Formula	Symmetry	Case	Functional	Remark	Bulk modulus [GPa]	experiment
Ag2TaNbO6	R3, rhombohedral	-	MACE-MPA-0 (machine-learned potential)	-	123	-
cubic perovskite BaZrO3	-	-	DFT (r2SCAN)	doubtful: two programs disagree under PBEsol	164	-
LaLuO3	P63/mmc, hexagonal	-	DFT-PBEsol	-	140	-
wurtzite ZnTe	P63mc, hexagonal	-	DFT-PBEsol	-	52	ZnTe (F-43m): bulk modulus 50.9 GPa
CdO	Fm-3m	-	PBE+D3(BJ)	-	136	bulk modulus 140 GPa
rock-salt CdS	Fm-3m, cubic	-	DFT-PBEsol	-	84	CdS (greenockite, P63mc): bulk modulus 62.7 GPa (single crystal, 298 K, adiabatic)
Ba2TiZrO6	P4/mmm	on the lattice of Ba2HfZrO6	DFT-PBEsol	-	128	-
AuBi2	Fm-3m, cubic	on the lattice of AuIn2	DFT-PBE	-	140	-
Bi4PO4I	C2/m, monoclinic	-	PBE+D3	-	48	-
Ag3Zn2	R-3m, rhombohedral	-	DFT-PBEsol	-	130	-
InGaS2	P-6m2, hexagonal	on the lattice of InGaSe2	PBE+D3(BJ)	-	12	-
rock-salt HfN	Fm-3m	on the lattice of ScN	DFT-PBE	-	295	unstrained HfN (rock salt, Fm-3m): bulk modulus 306 GPa